Simulation summary

[DD-PBE0 on HSE06 geometries] monoclinic HfO2 [P21/c], Lu on Hf's site next to W on Hf's site, charge -1, spin 1, about C1 symmetry, nucleus: Hf with 7 O at 2.00 to 2.28 Å, 3.39 Å from the atom with the most spin: ∫(ρ↑ − ρ↓) dV over the atom's Voronoi cell = 0.011 electrons